{"compound": "Si(111) with one H on each top Si atom", "system": "etch step (*Si)SiH2(OH) + HF(g) → *SiH + SiH2F(OH)(g) (HF breaking the last Si-Si back bond), 1.15 nm^2 surface supercell", "method": "HSE06-D3(BJ)//r²SCAN+rVV10", "remark": "not checked against measurements", "adsorption energy before reaction (negative if bound) [eV]": -0.40, "reaction energy (from the separated reactants to the separated products) [eV]": -1.01, "reaction energy (from the separated reactants to the adsorbed products, before desorption) [eV]": -1.26, "desorption energy of the gaseous product [eV]": 0.25}
{"compound": "α-cristobalite SiO2(101) terminated by 4.9 non-geminal single silanol groups per nm²", "system": "reaction O-H* + SiMe3(OMe) → O-SiMe3* + MeOH (first ligand exchange), periodic surface cell, 1.63 nm²", "method": "ωB97M-V//r²SCAN+rVV10 with a CCSD(T) cluster correction", "remark": "not checked against measurements", "adsorption energy before reaction (negative if bound) [eV]": -0.84, "reaction energy (from the separated reactants to the separated products) [eV]": -0.49, "reaction energy (from the separated reactants to the adsorbed products, before desorption) [eV]": -1.28, "desorption energy of the gaseous product [eV]": 0.79}
{"compound": "clean Si(001)-(2×1) with a single substitutional Ge in the top layer, at the nearest equivalent site not directly bonded to the reaction site", "system": "reaction Si2H6(g) → Si2H5* + H* (dissociative adsorption) at the two atoms of one dimer (bare Si and bare Si), periodic surface cell, 2.36 nm²", "method": "rev-vdW-DF2//r²SCAN+rVV10", "remark": "not checked against measurements", "adsorption energy before reaction (negative if bound) [eV]": -0.61, "reaction energy (from the separated reactants to the product) [eV]": -2.28}